DFT results

Calculations on N substituting for C at the (111) coherent twin boundary in cubic SiC [F-43m] (twinned by rotation, not reflection, net charge +1) with HSE06 on r2SCAN geometries (remark: not checked against measurements) yield a segregation energy (on the site nearest the fault plane, negative if bound, from the side of the polar fault on which the guest's energy is lower) of 0.037 eV and a segregation energy (on the lowest site near the fault, negative if bound, from the side of the polar fault on which the guest's energy is lower) of 0.009 eV.